DFT results

With r2SCAN, we obtain for orthorhombic KCuZnTe2 (Pnma, No. 62) a density of 5.30 g/cm^3, a ΔE vs. competing phases of 50 meV per atom and a cohesive energy per atom of 2.77 eV per atom. Experiment gives KCuZnTe2 (tetragonal, I4/mmm) a density of 5.172 g/cm³ (X-ray density).
Calculations on Tl2TeS4 (P21/c) with r2SCAN yield a r2SCAN-calculated ε_inf of 7.82.